Q: What does r²SCAN give for Rh2O3 (space group Pbca)?
A: The rigidity modulus is 117 GPa, the elastic modulus is 305 GPa, the Poisson's ratio is 0.30, the volumetric mass density is 8.13 g/cc, the bulk modulus B is 257 GPa and the universal elastic anisotropy (AU) is 0.26.
In the lab, Rh2O3 (Pbca) shows a density of 8.19 g/cm³ (III, orthorhombic, X-ray density, metastable at room temperature, X-ray diffraction).

Task: estimate the r²SCAN+rVV10 result for BaMn2Se3 (space group Cmcm).
Answer: rigidity modulus 25.0 GPa, elastic modulus 63.9 GPa, Poisson's ratio 0.28, volumetric mass density 5.42 g/cc, bulk modulus B 47.6 GPa and universal elastic anisotropy (AU) 0.28

Q: What does r²SCAN+rVV10 give for Ba2AgAuP2 (space group P-6m2, no. 187)?
A: The rigidity modulus is 38.7 GPa, the elastic modulus is 96.3 GPa, the Poisson's ratio is 0.25, the volumetric mass density is 6.95 g/cc, the bulk modulus B is 61.8 GPa and the universal elastic anisotropy (AU) is 0.15.

Task: estimate the r²SCAN result for CaLaMg2Au4 (space group R-3m, no. 166).
Answer: rigidity modulus 25.5 GPa, elastic modulus 66.9 GPa, Poisson's ratio 0.31, volumetric mass density 9.30 g/cc, bulk modulus B 56.1 GPa and universal elastic anisotropy (AU) 0.51

Q: What does r²SCAN give for Ba2Mg4InGa3 (space group P-4m2)?
A: The rigidity modulus is 19.1 GPa, the elastic modulus is 49.0 GPa, the Poisson's ratio is 0.29, the volumetric mass density is 4.29 g/cc, the bulk modulus B is 38.0 GPa and the universal elastic anisotropy (AU) is 0.20.

Q: What does r²SCAN+rVV10 give for Ba4Ga2Te2S5 (space group P4/mbm)?
A: The rigidity modulus is 25.7 GPa, the elastic modulus is 64.2 GPa, the Poisson's ratio is 0.25, the volumetric mass density is 5.00 g/cc, the bulk modulus B is 42.2 GPa and the universal elastic anisotropy (AU) is 0.09.

Q: What does r²SCAN give for Li15Au4 (space group I-43d, no. 220)?
A: The rigidity modulus is 13.3 GPa, the elastic modulus is 34.8 GPa, the Poisson's ratio is 0.30, the volumetric mass density is 4.76 g/cc, the bulk modulus B is 29.6 GPa and the universal elastic anisotropy (AU) is 0.22.

Task: estimate the r²SCAN result for monoclinic potassium tetrafluoroargentate(II).
Answer: rigidity modulus 14.6 GPa, elastic modulus 38.4 GPa, Poisson's ratio 0.32, volumetric mass density 3.59 g/cc, bulk modulus B 33.8 GPa and universal elastic anisotropy (AU) 0.48

Q: What does r²SCAN+U give for SrCrF4 (space group I4/mcm, no. 140)?
A: The rigidity modulus is 29.8 GPa, the elastic modulus is 78.6 GPa, the Poisson's ratio is 0.32, the volumetric mass density is 4.07 g/cc, the bulk modulus B is 71.3 GPa and the universal elastic anisotropy (AU) is 0.15.
In experiments on SrCrF4 (I-4c2), the density is 4.11 g/cm³ (direct density measurement).

Q: What does r²SCAN+rVV10 give for (C8H14N2)Cl2 (space group P-1, no. 2)?
A: The rigidity modulus is 7.1 GPa, the elastic modulus is 18.5 GPa, the Poisson's ratio is 0.31, the volumetric mass density is 1.47 g/cc, the bulk modulus B is 12.8 GPa and the universal elastic anisotropy (AU) is 3.9.

Q: What does r²SCAN give for LaPd4Al8 (space group I4/mmm, no. 139)?
A: The rigidity modulus is 75.2 GPa, the elastic modulus is 189 GPa, the Poisson's ratio is 0.25, the volumetric mass density is 6.04 g/cc, the bulk modulus B is 127 GPa and the universal elastic anisotropy (AU) is 0.13.

Q: What does r²SCAN+rVV10 give for zincblende mercury(II) sulfide?
A: The rigidity modulus is 13.0 GPa, the elastic modulus is 36.6 GPa, the Poisson's ratio is 0.40, the volumetric mass density is 7.54 g/cc, the bulk modulus B is 61.8 GPa and the universal elastic anisotropy (AU) is 1.7.
In experiments on HgS (F-43m), the density is 7.73 g/cm³ (β (black), powder). In experiments on HgS (cinnabar, P3121), the bulk modulus is 19.4 GPa (diamond-anvil powder XRD).

Q: What does r²SCAN give for Mg2Ir2Ga (space group Immm, no. 71)?
A: The rigidity modulus is 52.9 GPa, the elastic modulus is 140 GPa, the Poisson's ratio is 0.32, the volumetric mass density is 9.90 g/cc, the bulk modulus B is 116 GPa and the universal elastic anisotropy (AU) is 0.76.

Task: estimate the r²SCAN result for Y5Pd2Zn (space group I4/mcm, no. 140).
Answer: rigidity modulus 15.3 GPa, elastic modulus 42.3 GPa, Poisson's ratio 0.39, volumetric mass density 5.97 g/cc, bulk modulus B 61.3 GPa and universal elastic anisotropy (AU) 1.2

Task: estimate the r²SCAN result for Cu3Ag (space group P4/nmm, no. 129).
Answer: rigidity modulus 41.8 GPa, elastic modulus 114 GPa, Poisson's ratio 0.37, volumetric mass density 9.58 g/cc, bulk modulus B 142 GPa and universal elastic anisotropy (AU) 3.1

Q: What does r²SCAN give for La2Au4ZnGe3 (space group P-4m2, no. 115)?
A: The rigidity modulus is 37.9 GPa, the elastic modulus is 101 GPa, the Poisson's ratio is 0.33, the volumetric mass density is 10.8 g/cc, the bulk modulus B is 101 GPa and the universal elastic anisotropy (AU) is 0.49.

Task: estimate the r²SCAN result for RbCu3S2 (space group C2/m, no. 12).
Answer: rigidity modulus 21.7 GPa, elastic modulus 56.8 GPa, Poisson's ratio 0.31, volumetric mass density 5.06 g/cc, bulk modulus B 48.2 GPa and universal elastic anisotropy (AU) 1.4

Task: estimate the r²SCAN+rVV10 result for TlTaSe3 (space group Pnma, no. 62).
Answer: rigidity modulus 17.1 GPa, elastic modulus 44.4 GPa, Poisson's ratio 0.29, volumetric mass density 8.05 g/cc, bulk modulus B 34.4 GPa and universal elastic anisotropy (AU) 1.7

Task: estimate the r²SCAN+rVV10 result for CaLaTe2 (space group P4/mmm, no. 123).
Answer: rigidity modulus 28.1 GPa, elastic modulus 71.3 GPa, Poisson's ratio 0.27, volumetric mass density 5.47 g/cc, bulk modulus B 51.5 GPa and universal elastic anisotropy (AU) 2.2

Task: estimate the r²SCAN+U result for FeGa2SnO6 (space group P1, no. 1).
Answer: rigidity modulus 71.9 GPa, elastic modulus 192 GPa, Poisson's ratio 0.33, volumetric mass density 6.42 g/cc, bulk modulus B 189 GPa and universal elastic anisotropy (AU) 0.57

Task: estimate the r²SCAN result for Ca6Zn16N (space group Im-3m, no. 229).
Answer: rigidity modulus 30.4 GPa, elastic modulus 78.8 GPa, Poisson's ratio 0.30, volumetric mass density 5.28 g/cc, bulk modulus B 64.8 GPa and universal elastic anisotropy (AU) 1.7

Q: What does r²SCAN give for Zr3Ti2Zn3 (space group Immm, no. 71)?
A: The rigidity modulus is 44.7 GPa, the elastic modulus is 118 GPa, the Poisson's ratio is 0.32, the volumetric mass density is 6.43 g/cc, the bulk modulus B is 111 GPa and the universal elastic anisotropy (AU) is 2.0.

Task: estimate the r²SCAN result for Ag2Cr2RhS6 (space group C2/m, no. 12).
Answer: rigidity modulus 15.4 GPa, elastic modulus 42.4 GPa, Poisson's ratio 0.38, volumetric mass density 4.61 g/cc, bulk modulus B 51.6 GPa and universal elastic anisotropy (AU) 15

Task: estimate the r²SCAN+rVV10 result for Ba8AuSb5 (space group I-4, no. 82).
Answer: rigidity modulus 17.1 GPa, elastic modulus 42.8 GPa, Poisson's ratio 0.25, volumetric mass density 5.62 g/cc, bulk modulus B 28.9 GPa and universal elastic anisotropy (AU) 0.35